compound; symmetry; functional; mean imaginary part of the interband dielectric function from 800 to 2500 nm
ScPt2Si2; P4/nmm; r2SCAN meta-GGA; 21
Pt2InAl intermetallic; P63/mmc, No. 194; r2SCAN meta-GGA; 17